We ran r²SCAN + one-dimensional multiphonon theory with HSE06 coupling on magnesium on the silicon site in 4H-silicon carbide (at a cubic (k) Si lattice site, total spin moment 1 μB in the -1 charge state and 0 μB in the -2 charge state) (remark: from an extrapolated curve; other routes probably dominate; such values missed their lab check badly, and real capture can be far faster) and found that its direct nonradiative multiphonon hole capture cross section at room temperature, initial charge state -2 is 5e-16 cm².
We ran DD-r²SCAN + one-dimensional multiphonon theory with HSE06 coupling on bromine on the oxygen site in baddeleyite-type hafnium dioxide (O site surrounded by 3 Hf atoms averaging 2.08 Å away, m<sub>tot</sub>(q = +1) = 0 μB, m<sub>tot</sub>(q = 0) = 1 μB) (remark: from an extrapolated curve; near or past the s-wave limit, so it only shows fast capture; such values missed their lab check badly, and real capture can be far faster) and found that its direct multiphonon electron capture cross-section at room temperature, charge state +1 is 1.7e-12 cm².
When a nitrogen–silicon divacancy in β-silicon nitride (N site with Si coordination number 3 and average bond distance 1.74 Å, supercell moment 0 μB for charge -1, 1 μB for charge -2, metastable atomic arrangement for charge -2) is calculated with HSE06 + one-dimensional multiphonon theory (remark: a lower electronic state was found; one charge is never the lowest (negative U); one vibration describes it poorly; near or past the s-wave limit, so it only shows fast capture; such values missed their lab check badly, and real capture can be far faster), the direct nonradiative multiphonon hole capture cross section at room temperature, initial charge state -2 is 1.1e-13 cm², the direct nonradiative multiphonon hole capture cross section at T = 150 K, initial charge state -2 is 2e-13 cm², the direct nonradiative multiphonon hole capture cross section at T = 450 K, initial charge state -2 is 8.1e-14 cm², the hole trapping coefficient at room temperature via direct multiphonon emission, trap charge state -2 prior to capture is 1.3e-06 cm³/s and the E<sub>a</sub> of the hole-capture cross-section σ<sub>p</sub>(T) around 300 K (initial charge state q = -2) is -0.02 eV.
When an oxygen vacancy in cubic yttrium(III) oxide (total magnetization (μB): 0 for q = +2, 1 for q = +1) is calculated with r²SCAN + one-dimensional multiphonon theory with HSE06 coupling (remark: from an extrapolated curve; other routes probably dominate; such values missed their lab check badly, and real capture can be far faster), the direct multiphonon electron capture cross-section at room temperature, charge state +2 is 6.1e-18 cm².
When Sn on Si's site next to interstitial H in diamond cubic Si (Fd-3m) (net spin 0 μB at charge +1 and 1 μB at charge 0, in a metastable form at charge +1) is calculated with HSE06 + one-dimensional multiphonon theory (remark: one charge is never the lowest (negative U); such values missed their lab check badly, and real capture can be far faster), the direct nonradiative multiphonon hole capture cross section at room temperature, initial charge state 0 is 3.3e-14 cm², the direct nonradiative multiphonon hole capture cross section at T = 150 K, initial charge state 0 is 6.4e-14 cm², the direct nonradiative multiphonon hole capture cross section at T = 450 K, initial charge state 0 is 2.3e-14 cm², the hole trapping coefficient at room temperature via direct multiphonon emission, trap charge state 0 prior to capture is 5.2e-07 cm³/s and the E<sub>a</sub> of the hole-capture cross-section σ<sub>p</sub>(T) around 300 K (initial charge state q = 0) is -0.03 eV.
When interstitial W in wurtzite GaN (P63mc) (net spin 1 μB at charge +3 and 2 μB at charge +2, in a metastable form at charge +3) is calculated with r²SCAN + one-dimensional multiphonon theory with HSE06 coupling (remark: the carrier changes its orbital on the way; from an extrapolated curve; other routes probably dominate; depends on where the coupling is taken; such values missed their lab check badly, and real capture can be far faster), the direct multiphonon electron capture cross-section at room temperature, charge state +3 is 1e-19 cm².
We ran HSE06 + one-dimensional multiphonon theory on phosphorus on the oxygen site in IGZO (P2/m, monoclinic) (ordered cation arrangement, at the O site with 3 In and 1 Zn nearest neighbours, mean distance 2.12 Å, net magnetization 0 μB in charge state +7 and 1 μB in charge state +6, metastable structure in charge state +6) (remark: it has rearranged away from the named sites; one charge is never the lowest (negative U); an unsure charge correction; from an extrapolated curve; near or past the s-wave limit, so it only shows fast capture; such values missed their lab check badly, and real capture can be far faster) and found that its direct multiphonon electron capture cross-section at room temperature, charge state +7 is 4.7e-11 cm², its direct multiphonon electron capture cross-section at 150 K, charge state +7 is 9.6e-11 cm², its direct multiphonon electron capture cross-section at 450 K, charge state +7 is 3e-11 cm², its C<sub>n</sub> (300 K, direct multiphonon capture, defect charge q = +7 before capture) is 0.0011 cm³/s and its E<sub>σ</sub> for electron capture near 300 K, initial charge state q = +7 is -0.03 eV.
We ran HSE06 + one-dimensional multiphonon theory on sulfur on the oxygen site paired with an oxygen vacancy in α-quartz silicon dioxide (spin-polarized, total moment 1 μB at charge state +1 and 0 μB at charge state 0, not the lowest-energy structure but a metastable one at charge state 0) (remark: one charge is never the lowest (negative U); other routes probably dominate; such values missed their lab check badly, and real capture can be far faster) and found that its direct multiphonon electron capture cross-section at room temperature, charge state +1 is 3.1e-16 cm², its direct multiphonon electron capture cross-section at 150 K, charge state +1 is 1.9e-16 cm², its direct multiphonon electron capture cross-section at 450 K, charge state +1 is 6.7e-16 cm², its C<sub>n</sub> (300 K, direct multiphonon capture, defect charge q = +1 before capture) is 5.1e-09 cm³/s and its E<sub>σ</sub> for electron capture near 300 K, initial charge state q = +1 is 0.04 eV.
We ran DD-r²SCAN + one-dimensional multiphonon theory with HSE06 coupling on an indium vacancy in cubic indium sesquioxide (In site surrounded by 6 O atoms averaging 2.19 Å away, m<sub>tot</sub>(q = 0) = 1 μB, m<sub>tot</sub>(q = -1) = 0 μB) (remark: one charge is never the lowest (negative U); the host also self-traps holes; from an extrapolated curve; other routes probably dominate; such values missed their lab check badly, and real capture can be far faster) and found that its direct nonradiative multiphonon hole capture cross section at room temperature, initial charge state -1 is 6.9e-17 cm².
We ran r²SCAN + one-dimensional multiphonon theory with HSE06 coupling on chromium on the gallium site in β-gallia (C2/m, monoclinic) (Ga site with O coordination number 4 and average bond distance 1.84 Å, supercell moment 1 μB for charge +2, 2 μB for charge +1, metastable atomic arrangement for charge +1) (remark: the host also self-traps holes; the repulsion is overstated; such values missed their lab check badly, and real capture can be far faster) and found that its direct nonradiative multiphonon hole capture cross section at room temperature, initial charge state +1 is 1.4e-21 cm².
We ran r²SCAN + one-dimensional multiphonon theory with HSE06 coupling on a zinc vacancy in wurtzite zinc(II) oxide (P6<sub>3</sub>mc, hexagonal) (total magnetization (μB): 3 for q = +1, 2 for q = 0) (remark: one charge would lose its carrier to a band; depends on the cell's size; depends on where the coupling is taken; such values missed their lab check badly, and real capture can be far faster) and found that its direct nonradiative multiphonon hole capture cross section at room temperature, initial charge state 0 is 4.3e-19 cm².